Compound  Space group  Case  Theory  Volume [Å³ per atom]
B₅P₂AsSb₂  P1, #1  P1 order with 44% unlike pairs  r²SCAN  14.4